ZrFePt₆ [P4/mmm] was studied in r2SCAN meta-GGA (remark: metallic, and in good metals electrons carry most of the heat), where its bulk over shear modulus equals 2.50, its longitudinal sound speed equals 4.60 km/s, its transverse sound speed equals 2.35 km/s, its mean sound speed equals 2.63 km/s, its Debye temperature equals 314 K and its minimum lattice thermal conductivity equals 0.83 W/(m K).
Within r2SCAN meta-GGA, Sc₂RuRh [Fm3̄m] (remark: metallic, and in good metals electrons carry most of the heat) is found to have a bulk over shear modulus of 2.26, a longitudinal sound speed of 5.70 km/s, a transverse sound speed of 3.01 km/s, a mean sound speed of 3.36 km/s, a Debye temperature of 394 K and a minimum lattice thermal conductivity of 1.0 W/(m K).
Rb₃K₂IO₆ [C2/m] was studied in r2SCAN meta-GGA, where its bulk over shear modulus equals 2.15, its longitudinal sound speed equals 3.95 km/s, its transverse sound speed equals 2.11 km/s, its mean sound speed equals 2.36 km/s, its Debye temperature equals 266 K and its minimum lattice thermal conductivity equals 0.65 W/(m K).
beta-BBO (BaB₂O₄) was studied in r2SCAN meta-GGA, where its bulk over shear modulus equals 4.71, its longitudinal sound speed equals 4.31 km/s, its transverse sound speed equals 1.75 km/s, its mean sound speed equals 1.98 km/s, its Debye temperature equals 246 K and its minimum lattice thermal conductivity equals 0.76 W/(m K).